First-principles data

According to r²SCAN+U, CrF2 (chromium fluoride) [P-1, No. 2] has a density of 3.67 g/cc and an energy above the lowest-energy combination of other phases of 47 meV per atom. Experimentally, CrF2 (P21/c) has a density of 3.79 g/cm³ (298 K).